DFT results

With HSE06 on r2SCAN geometries, we obtain for an O atom (bonded to 4 In at 2.11 to 2.37 Å) (the lower in coupling of 2 such) in In2O3 in the amorphous state (pristine structure from quench run 1) (remark: such values missed their lab check; a learned potential made the glass) a ¹⁷O quadrupole coupling constant (C_Q) of -3.13 MHz.

Calculations on molybdenum substituting for lanthanum (Mo_La) in hexagonal lanthanum sesquioxide [P-3m1] (using elemental reference phases for the atomic chemical potentials) with rev-vdW-DF2 with HSE06 band edges (remark: not checked against measurements) yield a defect formation energy E^f for a mid-gap Fermi level of 5.16 eV and a lowest-formation-energy charge state at midgap of 2 e.

With DFT-LDA, we obtain for magnesium-doped ZrO2 in the polar Pca2_1 phase, Mg on 9.38% of cation sites with compensating V_O on 4.69% of O sites (zero stress, single Zr29Mg3O61 SQS, single domain, axis 1 ∥ long axis, axis 3 ∥ P (fluorite reference)) (remark: not checked against measurements; a more distorted form of the stress-free polar phase is lower) an elastic tensor component C11 of 292 GPa, an elastic tensor component C22 of 378 GPa, an elastic tensor component C33 of 356 GPa, an elastic tensor component C23 of 128 GPa, an elastic tensor component C13 of 92 GPa and an elastic tensor component C12 of 135 GPa.

With ωB97M-V//ωB97X-D3(BJ), we obtain for the gas-phase DI channel e⁻ + MgBr2 → 2e⁻ + MgBr⁺ + Br (remark: not checked against measurements) a thermodynamic threshold energy at 0 K of 11.62 eV.